DFT results

clean β-Ga2O3(010) surface, Cl atom (in Cl2HSi; bonded to Si) of reacted SiHCl3 (split into Cl2HSi (on Ga and O) and Cl (on Ga)), surface concentration Γ = 0.73 nm⁻² | HSE06 ΔSCF on r²SCAN+rVV10 geometries (remark: not checked against measurements; the surface is metastable, as it has a lower form; other products may be lower) | Cl 2p3/2 XPS chemical shift referenced to the Cl atom bonded to Si in the free SiHCl3 molecule -0.17 eV
amorphous multicomponent oxide with In, Ga and Zn cations in a mole ratio of 3:1:1, O atom (neighbours Zn at 2.10 Å (which has 4 O), In at 2.10 Å (5 O), In at 2.18 Å (5 O), In at 2.24 Å (6 O)), quenched sample no. 5, free of defects, convolved with a 1 eV broadening function, energies calibrated on the observed peak of ZnO | r²SCAN with a full core hole (remark: not checked against measurements; a learned potential made the glass) | absolute height of the 1st of 4 peaks in the oxygen K-edge absorption spectrum 1.01 Mb | σ_peak (O K-edge, 2nd of 4 peaks) 0.71 Mb | O K-edge absorption cross section at the 3rd of 4 peaks 0.71 Mb | cross section at the 4th of 4 maxima in the O K-edge XANES 0.49 Mb
alpha-gallium nitride, iron-for-gallium substitution next to an indium-for-gallium substitution (Fe_Ga–In_Ga), net charge +1, S = 2 spin state, roughly Cs-symmetric | HSE06 hybrid DFT | total spin population on the Fe atoms 3.79 electrons | total spin population on the Ga atoms 0.14 electrons | total spin population on the In atoms 0.01 electrons | total spin population on the N atoms 0.07 electrons
reconstructed F-terminated a-SiO2 surface, one impact of a neutral 35 eV Ar atom, normal incidence, aimed 0.1 Å from the highest Si atom, on a line passing 0.89 Å from an F 0.8 Å above the top and 0.10 Å from an Si 0.4 Å below the top, slab at 0 K | r²SCAN+rVV10 on r²SCAN geometries (remark: not checked against measurements; one trajectory, not a mean; a learned potential made the glass) | E_final − E_initial (relaxed slab + outgoing species at rest vs. untouched slab + free projectile) 3.89 eV
w-aluminum nitride, magnesium-for-aluminum substitution next to a nitrogen vacancy defect (Mg_Al–Vac_N), charge +1, spin 1/2, about Cs symmetry, nucleus: N with 4 Al at 1.85 to 1.91 Å, 1.85 Å from the atom with the most spin, mean of 2 alike | r²SCAN on HSE06 geometries (remark: in a test radical the isotropic part was over 25% off the all-electron value) | isotropic ¹⁴N hfcc 6.66 MHz | ¹⁴N anisotropic hyperfine constant b (A∥ = a + 2b) 1.87 MHz
cubic yttrium oxide (space group #206), hydrogen at an interstitial site next to hydrogen at an interstitial site (H_i–H_i), charge state 0, C1 symmetry | PBEsol at r²SCAN's lattice (remark: the structure may be metastable in r2SCAN) | length of the shortest H–O bond at the defect center 1.002 angstrom | d(H···O) to the nearest acceptor O facing the defect H closest to O 1.929 angstrom | length of the shortest H–Y bond at the defect center 2.204 angstrom
4H-SiC(000-1) with a monolayer of H (one on each outermost C atom), etch step (*Si)3CH + CH3(g) → (*Si)3C• + CH4(g) (CH3• taking H), 0.98 nm² surface cell | HSE06-D3(BJ)//r²SCAN+rVV10 with a ωB97M-V cluster correction (remark: not checked against measurements; on the hexagonally stacked one of this polytype's two terraces) | binding energy of the reactant to the surface (negative if bound) -0.13 eV | reaction energy from separated reactants to separated products -0.26 eV | ΔE (separated reactants → adsorbed products) -0.41 eV | desorption energy E_des of the volatile product 0.15 eV
Si0.5Ge0.5(100) with each dimer bearing OH at its Si end and H at its Ge end, on alternating sides from dimer to dimer along the row, band of the antisymmetric C-H stretch of CH3 bonded to N (the higher in wavenumber of 2 such; 3 modes per cell) at the reacting site after the step O-H* + Hf(NMe2)4 → O-Hf(NMe2)3* + HNMe2, cell area 1.2 nm² | DFT (PBEsol) (remark: not checked against measurements; one random arrangement of the alloy; the product may have lower forms; rough, from few k-points) | in-plane IR intensity per cell (x + y) 53 km/mol